{"formula": "gas-phase reaction MoO(NH2)4 → MoO(NH2)3 + NH2", "xc": "PBE0-D3(BJ)", "d_reactant(Mo-N), leaving ligand [angstrom]": 1.981, "overall Wiberg-Mayer bond order between the leaving ligand and the rest of the complex": 0.84, "reciprocal of the compliance constant of the bond that breaks [N/m]": 266, "q_Bader(LG), reactant (LG = leaving group) [e]": -0.50, "D_e to unrelaxed fragments [kJ mol⁻¹]": 348}
{"formula": "the gas-phase reaction MoCl5(NiPr2) → MoCl5 + NiPr2", "xc": "PBE0-D3(BJ)", "d_reactant(Mo-N), leaving ligand [angstrom]": 1.933, "overall Wiberg-Mayer bond order between the leaving ligand and the rest of the complex": 1.18, "reciprocal of the compliance constant of the bond that breaks [N/m]": 201, "q_Bader(LG), reactant (LG = leaving group) [e]": -0.01, "D_e to unrelaxed fragments [kJ mol⁻¹]": 278}
{"formula": "the gas-phase reaction MoCl5(NCO) → MoCl5 + NCO", "xc": "PBE0-D3(BJ)", "d_reactant(Mo-N), leaving ligand [angstrom]": 1.920, "overall Wiberg-Mayer bond order between the leaving ligand and the rest of the complex": 0.93, "reciprocal of the compliance constant of the bond that breaks [N/m]": 328, "q_Bader(LG), reactant (LG = leaving group) [e]": -0.39, "D_e to unrelaxed fragments [kJ mol⁻¹]": 269}
{"formula": "gas-phase reaction MoO2Cl2(NH2Me) → MoO2Cl2 + MeNH2", "xc": "PBE0-D3(BJ)", "d_reactant(Mo-N), leaving ligand [angstrom]": 2.285, "overall Wiberg-Mayer bond order between the leaving ligand and the rest of the complex": 0.36, "reciprocal of the compliance constant of the bond that breaks [N/m]": 108, "q_Bader(LG), reactant (LG = leaving group) [e]": 0.18, "D_e to unrelaxed fragments [kJ mol⁻¹]": 153}
{"formula": "gas-phase reaction MoF5(NHMe) → MoF5 + NHMe", "xc": "PBE0-D3(BJ)", "d_reactant(Mo-N), leaving ligand [angstrom]": 1.912, "overall Wiberg-Mayer bond order between the leaving ligand and the rest of the complex": 1.17, "reciprocal of the compliance constant of the bond that breaks [N/m]": 374, "q_Bader(LG), reactant (LG = leaving group) [e]": -0.15, "D_e to unrelaxed fragments [kJ mol⁻¹]": 314}
{"formula": "gas-phase reaction MoO(NMe2)4 → MoO(NMe2)3 + NMe2", "xc": "PBE0-D3(BJ)", "d_reactant(Mo-N), leaving ligand [angstrom]": 2.020, "overall Wiberg-Mayer bond order between the leaving ligand and the rest of the complex": 0.81, "reciprocal of the compliance constant of the bond that breaks [N/m]": 265, "q_Bader(LG), reactant (LG = leaving group) [e]": -0.42, "D_e to unrelaxed fragments [kJ mol⁻¹]": 263}